We ran HSE06 hybrid DFT on rock-salt zirconium monoxide and found that its computed bandgap is 0.00 eV.